Within optB88-vdW//rev-vdW-DF2, the elementary step Ta(NH2)Cl5* → Ta(NH)Cl5* + H* on the N-terminated (10-11) surface of ε-phase TaN (remark: the same calculation in rev-vdW-DF2 missed its lab check) is found to have an activation energy (Ea) relative to the adsorbed reactant state of 0.53 eV.
Within RPBE//rev-vdW-DF2, the reaction Mo((CH3)3CN)2(N(CH3)2)2* → Mo((CH3)3CN)(N(CH3)2)2* + (CH3)3CN* on Mo(110) precovered with 3.4 N(CH3)2 per nm² (1.75 nm² cell) (remark: the reactant is unbound in this method, so this means little) is found to have an activation energy (Ea) relative to the adsorbed reactant state of 5.35 eV.
the reaction Nb(N(CH3)2)4* → Nb(N(CH3)2)3* + N(CH3)2* on Si-terminated NbSi2(10-12) was studied in rev-vdW-DF2 (remark: this method missed its lab check), where its activation energy (Ea) relative to the adsorbed reactant state equals 0.31 eV.
the elementary step SiH4* → SiH3* + H* on Si-terminated MoSi2(10-11) (hexagonal phase) was studied in RPBE//rev-vdW-DF2 (remark: the saddle is mainly another motion than the bond's breaking; the reactant is unbound in this method, so this means little), where its activation energy (Ea) relative to the adsorbed reactant state equals 0.38 eV.
the loss of one O atom from adsorbed CCCH2O to the Cu(111) surface, leaving CH2CC* and O* was studied in r2SCAN+rVV10//rev-vdW-DF2 (remark: the same calculation in rev-vdW-DF2 missed its lab check), where its activation energy (Ea) relative to the adsorbed reactant state equals 0.91 eV.
dissociation of adsorbed cyclo[CCCH2CH2CCHCH2CH2] into cyclo[CCCH2CH2CHCCH2CH]* and H* on Ir(211) was studied in optB88-vdW//rev-vdW-DF2 (remark: the same calculation in rev-vdW-DF2 missed its lab check), where its activation energy (Ea) relative to the adsorbed reactant state equals 0.83 eV.
the surface reaction Mo(NH)(CO)3(ads) → Mo(NH)(CO)2(ads) + CO(ads) on Mo/N-terminated β-Mo2N(001) was studied in r2SCAN+rVV10//rev-vdW-DF2 (remark: the same calculation in rev-vdW-DF2 missed its lab check; only an estimate, as no saddle converged), where its activation energy (Ea) relative to the adsorbed reactant state equals 0.43 eV.
Within optB88-vdW//rev-vdW-DF2, the reaction CH2NH* → CHNH* + H* on Ni/Si-terminated NiSi(010) (axes b < a < c) (remark: the same calculation in rev-vdW-DF2 missed its lab check) is found to have an activation energy (Ea) relative to the adsorbed reactant state of 1.07 eV and an apparent activation barrier, referenced to the gas-phase reactant of -1.36 eV.
Within r2SCAN+rVV10//rev-vdW-DF2, the reaction SiI3CH3* → SiI2CH3* + I* on Si-terminated C54-TiSi2(111) (remark: the same calculation in rev-vdW-DF2 missed its lab check) is found to have an activation energy (Ea) relative to the adsorbed reactant state of 0.35 eV and an apparent activation barrier, referenced to the gas-phase reactant of -0.31 eV.
Co(CH2CHCH2)(CO)(a) → Co(CO)(a) + CH2CHCH2(a) at the Si-terminated CoSi2(111) surface was studied in RPBE//rev-vdW-DF2, where its activation energy (Ea) relative to the adsorbed reactant state equals 0.31 eV.
Within RPBE//rev-vdW-DF2, the reaction Al(CH3)BrCl* → AlBrCl* + CH3* on Al-terminated γ-TiAl(110) is found to have an activation energy (Ea) relative to the adsorbed reactant state of 0.38 eV and an apparent activation barrier, referenced to the gas-phase reactant of -0.59 eV.
Within RPBE//rev-vdW-DF2, Ta(C2H4)(CH3)3Cl(a) → Ta(CH3)3Cl(a) + C2H4(a) at the Al-terminated Al3Ta(110) surface (remark: a lower path, on which other bonds change too, may exist) is found to have an activation energy (Ea) relative to the adsorbed reactant state of 1.25 eV.